First-principles data

Calculations on H diffusion along the coincidence interface of Ru(0001) with O-terminated α-quartz SiO2(0001) (commensurate 13:4 interface supercell, rotated 13.9°, SiO2 strained -0.9%/-0.9%) with PBEsol (remark: the same calculation in r2SCAN missed its lab check; an idealized interface; metastable, as the host can rebuild around the defect; some host atoms leave their sites in the lowest form) yield a migration barrier of the interstitial H (along [2-1-10]) of 1.47 eV and a migration barrier of the interstitial H (along [01-10]) of 1.47 eV. With PBEsol, we obtain for H diffusion along the coincidence interface of Mo(110) with N-terminated wurtzite AlN(000-1) (commensurate 6:5 interface supercell, rotated 19.5°, AlN strained 1.4%/-0.6%) (remark: the same calculation in r2SCAN missed its lab check; an idealized interface) a migration barrier of the interstitial H (along [-111]) of 0.70 eV and a migration barrier of the interstitial H (along [1-12]) of 0.70 eV. Calculations on H diffusion along the Σ5 (001) twist grain boundary in bcc Mo with RPBE (remark: the same calculation in r2SCAN missed its lab check) yield a migration barrier of the interstitial H (along [310]) of 0.35 eV and a migration barrier of the interstitial H (along [-130]) of 0.35 eV. Calculations on H diffusion along the fcc Cu Σ3[1-10](112) STGB with RPBE (remark: the same calculation in r2SCAN missed its lab check) yield a migration barrier of the interstitial H (along [1-10]) of 0.16 eV and a migration barrier of the interstitial H (along [11-1]) of 0.37 eV.